First-principles data

When a Ga atom (bonded to 5 O; 3.80 Å from the defect) at an O vacancy holding one H (charge +1; as H on metal; the missing O was bonded to 1 In and 2 Zn; nearest metals Zn at 1.8 Å, In at 2.2 Å, Zn at 2.3 Å, In at 2.8 Å and Ga at 3.1 Å) in a-InGaZnO4 model prepared by cooling at 270 K/ps is calculated with LAK on r2SCAN geometries (remark: such values missed their lab check; a learned potential made the glass; includes a lasting rearrangement of the glass), the quadrupole coupling C_Q of ⁷¹Ga is 13.7 MHz.